First-principles data

| Formula | Symmetry | Case | Functional | Remark | Result |
|---|---|---|---|---|---|
| As1 Li1 Mn1 | #129 | neutral Mn_Li defect, 24-atom cell, from the pure elements | LDA | doubtful: it includes the strain energy of another functional's geometry | formation energy E_f 2.34 eV |
| Al4 Ca1 Pt1 | #11 | Pb_Al defect (4-fold site), 1 in 16 | r²SCAN+SOC | doubtful: it includes the strain energy of another functional's geometry | energy of substitution 1.48 eV |
| Hf1 Ni2 Rh1 | #123 | neutral C_i defect, 32-atom cell | r²SCAN+rVV10 | - | near-Fermi-level density of states (DOS, window half-width ≈ 0.4 eV) 0.569 states/eV per atom; M_tot per cell 0.000 Bohr magnetons; maximum local spin moment 0.000 Bohr magnetons |
| Ni2 Sn1 Ti1 | #225 | - | HSE06 | - | near-Fermi-level density of states (DOS, window half-width ≈ 0.2 eV) 0.386 states/eV per atom; average v_F 4.728 10⁵ m/s |
| Ag2 Co1 F7 Sc1 | #74 | Ti_Sc defect, 1 in 4 | HSE06 | not the ground state | M_tot per cell 13 Bohr magnetons; maximum local spin moment 2.784 Bohr magnetons |
| Co5 Rh3 Ru1 | #42 | - | r²SCAN | - | V/N 12.5 Å³ per atom |
| Al2 N3 Ti5 | #166 | Hf_Ti defect (site 2 of 3), 1 in 20 | r²SCAN+rVV10 | - | energy of substitution 0.47 eV |
| Hg1 K2 Se4 Sn1 | #121 | (100) surface, 12.0 Å film | HSE06 | - | calculated minimum direct band gap 2.617 eV |
| Cd2Sn2As3P | Fmm2 | - | r²SCAN | - | average bond length from P to its 4 closest atoms 2.556 Å |
| Ge2 Mg1 Pd1 Sr1 | #119 | - | MACE-MPA-0 (machine-learned potential) | without LO-TO splitting | highest optical phonon frequency at Γ 256 1/cm |
| S1 Se7 Sn2 Ti2 | #1 | neutral Va_Sn defect (next to 6 Se), 36-atom cell | r²SCAN+D3(BJ) | doubtful: the average over energy may be far from the value at the Fermi level itself, and can even change the other way | near-Fermi-level density of states (DOS, window half-width ≈ 0.4 eV) 0.206 states/eV per atom |
| C1 Ge5 Si4 Sn2 | #146 | Sb_Sn defect (next to 4 Ge), 25% Sb | HSEsol | - | near-Fermi-level density of states (DOS, window half-width ≈ 0.4 eV) 0.207 states/eV per atom |